unsupported 8-cation-layer Hf₀.₅Zr₀.₅O₂ (1̄11) slab cleaved from the monoclinic P21/c phase, Hf and Zr in alternate planes, with 4 × (O replaced by 2 F) on each face per 44 Å² cell by r²SCAN+rVV10 (remark: not checked against measurements) -> diagonal component of the surface stress tensor along the 6.73 Å cell edge (tension positive) -0.52 N/m, surface stress f⊥ (perpendicular to the 6.73 Å cell edge, positive for tension) -1.47 N/m, absolute off-diagonal component of the surface stress tensor, with one axis along the 6.73 Å cell edge 0.58 N/m